- Ni₂Sb₂Te₅ (R3̄m): r2SCAN+rVV10 density 7.17 g/cm³, energy above competing phases 69 meV/atom, cohesive energy 3.25 eV/atom, states at Fermi level 0.30 per eV per atom
- ferrous sulfide (P4₂/mnm): r2SCAN+rVV10 density 3.93 g/cm³, energy above competing phases 44 meV/atom, cohesive energy 4.49 eV/atom; vs observed: FeS (phase not stated): density = 4.84 g/cm³ (293 K), cohesive energy = 792 kJ/mol (heats of formation)
- ordered Zr₀.₅Ti₀.₅AsTe (Pmmm): r2SCAN+rVV10 density 7.01 g/cm³, energy above competing phases 8 meV/atom, cohesive energy 4.58 eV/atom, states at Fermi level 0.16 per eV per atom
- BaGa₂TiO₆ (P2₁/c): r2SCAN density 5.10 g/cm³, energy above competing phases 22 meV/atom, cohesive energy 5.67 eV/atom
- Y₄FeAs₄O (Cm): r2SCAN+rVV10 density 5.68 g/cm³, energy above competing phases 49 meV/atom, cohesive energy 5.58 eV/atom, states at Fermi level 0.13 per eV per atom
- copper zirconate (P1̄): r2SCAN density 6.00 g/cm³, energy above competing phases 37 meV/atom, cohesive energy 6.14 eV/atom
- B1 indium(III) nitride: r2SCAN density 8.48 g/cm³, cohesive energy 3.52 eV/atom; vs observed: InN (wurtzite, P63mc): density = 6810 kg/m³ (300 K), cohesive energy = 175 kcal/mol, or 3.79 eV per atom
- YMnFeO₄ (P2/m): r2SCAN density 4.94 g/cm³, energy above competing phases 31 meV/atom, cohesive energy 5.89 eV/atom